Simulation summary

[rev-vdW-DF2 with HSE06 band edges] ordered Mg₀.₅Zn₀.₅Se [P4̄m2], point defect Al_Mg, an ordered alloy, with the pure elements as reservoirs (remark: not checked against measurements): ΔH_f (E_F = E_VBM + E_g/2) = 0.50 eV, ground-state defect charge for E_F − E_V = E_g/2 = 1 e